Q: What does r2SCAN+rVV10 give for a Pca2_1 Hf0.5Zr0.5O2 (111) slab in vacuum (5 cation layers) (polar axis c, Hf and Zr in alternate planes, at +3% biaxial strain, with 1 × (OH⁻ added on the positive face and H⁺ added on the negative face) per 48 Å² cell) (remark: not checked against measurements)?
A: The mean bond length ⟨d⟩ between OH and its 2 cation neighbours on the face with positive bound charge is 2.22 Å and the Bader charge averaged over OH species bonded to 2 cations at the surface with positive bound charge is -0.69 e.

Q: What does r2SCAN+rVV10 give for a free-standing (111) film of 5 cation layers cut from polar orthorhombic (Pca21) HfO2 (polar axis c, with 1 × (OH⁻ added on the positive face and H⁺ added on the negative face) per 45 Å² cell) (remark: not checked against measurements)?
A: The mean bond length ⟨d⟩ between OH and its 2 cation neighbours on the face with positive bound charge is 2.25 Å and the Bader charge averaged over OH species bonded to 2 cations at the surface with positive bound charge is -0.69 e.

Task: estimate the r2SCAN+rVV10 result for a free-standing (001) film of 12 cation layers cut from polar orthorhombic (Pca21) ZrO2 (polar axis c, with 2 H2O taken up on each face and 1 × (H⁺ taken off on the positive face and H⁺ added on the negative face) per 27 Å² cell) (remark: not checked against measurements).
Answer: mean metal–OH distance for OH bonded to 2 metal atoms at the negative polar face 2.20 Å, mean Bader charge of μ_2-OH on the face at the negative end of the polarization -0.69 e, average bond length of H2O coordinated to 1 cation on the negatively polarized surface 2.28 Å and average Bader charge of H2O coordinated to 1 cation on the negatively polarized surface -0.02 e

Q: What does r2SCAN+rVV10 give for a free-standing rutile (P42/mnm) TiO2(101) slab with 6 cation layers (2×1 cell, with 2 HF taken up on each face per 50 Å² cell) (remark: not checked against measurements)?
A: The mean surface M–(μ_2-OH) distance is 2.02 Å and the average Bader charge of surface OH bonded to 2 cations is -0.61 e.